Calculated properties

formula	symmetry	experiment	method	incompressibility [GPa]
Ge2Si3Sn	P3m1, #156	-	PET-OMAD-S (machine-learned potential)	68
C7Hf6Ta	C2/m, #12	-	PET-OMAD-S (machine-learned potential)	242
NdYTa2O8	P2	-	SevenNet-l3i5 (machine-learned potential)	132
Al2Ga2O8Si	C2/m, #12	-	DFT (PBE)	173
Ag3Li2Cd	P-3m1	-	DFT (PBEsol)	66
ordered Ga0.4Al0.6P0.6As0.4	Imm2, #44	-	PET-MAD-S 1.6 (machine-learned potential)	73
ordered In0.25Al0.75As0.5Sb0.5	Pm, #6	-	PET-OMAD-S (machine-learned potential)	55
HgK3Sb3Zn2	R32, #155	-	PET-OMat-S (machine-learned potential)	23
GeRu	Pm-3m, #221	-	DFT (PBE)	210
Cs2H6KSc	Fm-3m, #225	-	MACE-MPA-0 (machine-learned potential)	17
ordered MgSn0.5Si0.5P2	I-4, #82	-	MACE-MPA-0 (machine-learned potential)	77
ordered Si0.5Ge0.5C	P4/mmm, #123	-	MACE-MPA-0 (machine-learned potential)	186
Zn2Al5	C2/m	-	SevenNet-0 (machine-learned potential)	68
ordered K0.5Na0.5SbO3	R3, #146	-	MACE-MPA-0 (machine-learned potential)	51
Nb5TaW6	Cm, #8	-	PET-OMat-S (machine-learned potential)	228
CsKO3Pb	P21/m, #11	-	SevenNet-0 (machine-learned potential)	30
NTaV	P4/nmm, #129	-	PET-OMat-S (machine-learned potential)	269
ordered Hf0.5Zr0.5PCl	Pm, #6	-	PET-OMat-S+D3(BJ) (machine-learned potential)	33
ordered Ta0.5Nb0.5C	P4/mmm, #123	-	PET-OMat-S (machine-learned potential)	301
Al2As4GaP2Sb3	Cm, #8	-	MACE-MPA-0 (machine-learned potential)	53
Sb3Sc2Y	Immm, #71	-	MACE-MPA-0 (machine-learned potential)	63
Bi2GeTe4	R3m, #160	-	DFT-LDA	42
cubic diamond (C)	-	bulk modulus 442 GPa (cubic, 298 K)	DFT (PBE)	432
AgBr2Cl3LiNa3	Imm2, #44	-	PET-MAD-S 1.6 (machine-learned potential)	30